Computed values

Formula; Symmetry; Theory; net magnetization [μB per atom]
PdPt2Ni9; P4/mmm, tetragonal; DFT (PBE); 0.61